With DFT-r2SCAN, we obtain for the dilute limit of Te doping in WC-type niobium mononitride (space group P-6m2, hexagonal) (remark: it replaces Nb) a heat of solution ΔH_sol at the solubility limit of 5.31 eV and a misfit volume ΔV of 6.1 Å³ per solute atom. With DFT-HSE06, we obtain for the (100) surface of tetragonal Ba4HfAs4 (space group P42/nmc, tetragonal) (terminated by Ba (out of BaAs) over As (out of BaAs) and Ba2HfAs2, from the bulk band edges) an ionization potential (IP) of 3.12 eV. Calculations on the point defect V_S in monoclinic PdGeSeS2 (space group C2/m, monoclinic) (Wyckoff site 4i, x = 0.13, y = 0, z = 0.96) with r²SCAN+rVV10 with HSE06 band edges yield a ZPL (h⁺ capture at q = -1) of 1.29 eV, a relaxation energy for hole capture in charge state -1 of 0.24 eV, a mean phonon energy of the q → q + 1 hole-capture transition with q = -1 of 27 meV, a lower bound on the Huang–Rhys factor S for hole capture in charge state -1 of 8.9, a classical nonradiative hole-trapping barrier (defect charge -1 before capture) of 1.19 eV and a luminescence band maximum for radiative capture of a hole by the defect with charge -1 of 1.06 eV. Calculations on the (001) surface of triclinic CuV3O8 (space group P-1, triclinic) (terminated by Cu over O and, on the other side, terminated by O over O and V) with DFT-r2SCAN yield an average surface energy of the two slab faces of 0.63 J m⁻², an energy of the lowest unoccupied surface state below the CBM of 0.15 eV and an average tensile surface stress (τ_11 + τ_22)/2 of -0.9 N/m. With r²SCAN with HSE06 band edges, we obtain for Zr vacancy in CaZrV2O8 (space group I-4m2) (in the growth that favours it most) (remark: further charges may be stable) a defect formation energy at the valence band maximum (q = -4) of 15.08 eV. With DD-RSH-CAM, we obtain for the point defect S_i in orthorhombic yttrium sesquisulfide (Y2S3) (space group Pnma, orthorhombic) a (2+/0) defect level above the top of the valence band of 0.95 eV and a (2+/0) defect level below the bottom of the conduction band of 0.71 eV. With DFT-HSE06, we obtain for the point defect Cd_Mg in tetragonal MgHgCd2Se4 (space group I-42m, tetragonal) a (2+/0) defect level above the top of the valence band of 0.00 eV and a (2+/0) defect level below the bottom of the conduction band of 1.60 eV. Calculations on the point defect V_P in chalcopyrite Ga2AsP (optimal growth conditions for forming the defect) with r²SCAN with HSE06 band edges (remark: further charges may be stable) yield a defect formation energy at the valence band maximum (q = -3) of 6.94 eV. Calculations on the Ir–Ti antisite pair in A15 Ti3Ir (charge: 0) with DFT-r2SCAN yield an antisite pair formation energy (nearby sites) of 1.27 eV. With DFT-r2SCAN, we obtain for rhombohedral GaAlO3 (space group R32, rhombohedral) a volume of 9.1 Å³/atom. With DFT-r2SCAN, we obtain for the (11-20) surface of rhombohedral Cu3MgFe2O8 (space group R-3m, rhombohedral) (terminated by a half-occupied layer of Cu2O4 over CuMgFe2O4) an atom-projected moment m of the Cu atoms closest to the surface of 0.00 μB. With r²SCAN with HSE06 band edges, we obtain for the point defect Li_Mg in monoclinic Mg2Si2AsP3 (space group C2, monoclinic) (optimal growth conditions for forming the defect) an energy of defect formation with the Fermi level at the gap centre of 0.67 eV. With DD-RSH-CAM, we obtain for interstitial H in Bi25GaO39 (space group P1) a (1+/1−) defect level above the top of the valence band of 3.50 eV and a (1+/1−) defect level below the bottom of the conduction band of 0.54 eV. With DFT-HSE06, we obtain for the point defect O_F in trigonal SnB2O3F2 (space group P31m, trigonal) a (1+/0) defect level above the top of the valence band of 0.31 eV, a (1+/0) defect level below the bottom of the conduction band of 5.50 eV, a (0/1−) defect level above the top of the valence band of 0.99 eV and a (0/1−) defect level below the bottom of the conduction band of 4.81 eV. Calculations on the (0001) surface of trigonal Ca3Cu2Zn2As4 (space group P-3m1, trigonal) (terminated by Zn over As, from the bulk band edges) with DFT-r2SCAN yield a conduction band minimum below the vacuum level of 3.55 eV. With DFT-r2SCAN, we obtain for the (100) surface of cubic Pd2HfIn (space group Fm-3m, cubic) (terminated by a half-occupied layer of Pd over HfIn) an E_vac − E_F of 4.28 eV.